DFT results

Crystal & Space group & Theory & Result \\
\hline
Ba₃RuO₆ & R3̄, No. 148 & r²SCAN & largest atomic magnetic moment 1.19 μ_B; saturation magnetization 0.13 T; Fermi-level spin polarization magnitude 100 %; energy advantage of parallel spin alignment over the best alternative arrangement 5 meV per magnetic atom \\
MgTi₃O₆ & R3̄, No. 148 & r2SCAN+U & incompressibility 154 GPa \\
Zn₂SnS₄(100) surface & I4̄2m, No. 121 & r²SCAN & specific surface energy 0.43 J/m^2 \\
MgBeSi₂P₄ & I4̄, No. 82 & HSE06 & calculated VBM–CBM gap 1.96 eV \\
Ca₃ZnO & Pm3̄m, No. 221 & r²SCAN & magnetic moment per atom 0.00 μB per atom \\
corundum-type In₂S₃ & - & HSE06 & magnetic moment per atom 0.00 μB per atom \\
TaNbC2 & R-3m & r²SCAN & crystal density 11.06 g/cm3; energy relative to the most stable decomposition products 18 meV/atom; crystal binding energy relative to isolated atoms 8.07 eV atom⁻¹; density of states at the Fermi energy 0.33 per eV per atom \\
In3CrO6 & Ia-3 & r²SCAN & magnetic moment per atom 0.00 μB per atom \\